Computed values

Within PBEsol, the band of the O-H stretch of hydrogen-bonded OH bonded to Si (3 modes per cell) at the reacting site before the step O-H* + HfCl4 → O-HfCl3* + HCl on α-quartz SiO2(10-10) with 7.6 vicinal silanols per nm² (1.3 nm² surface cell) (remark: such values missed their lab check in r2SCAN+rVV10) is found to have an intensity-weighted band centre (harmonic) of 3125 cm^-1.

Within PBEsol, the band of the twist of NH2 bonded to Hf and Si (mixed with the rock of NH2 bonded to Hf and Si; the lower in wavenumber of 2 such; one mode per cell) at the reacting site after the step N-H* + N-Hf(NH2)3* → (N)2Hf(NH2)2* + NH3 (earlier: HfCl4 binds at N-H and loses Cl as HCl, then NH3 replaces the grafted group's Cl with NH2, releasing HCl (three times)) on β-Si3N4(0001) with 6.0 NH2 and 6.0 NH per nm² (1.5 nm² cell) (remark: such values missed their lab check in r2SCAN+rVV10; the product may have lower forms) is found to have a harm. freq. of 872 cm^-1.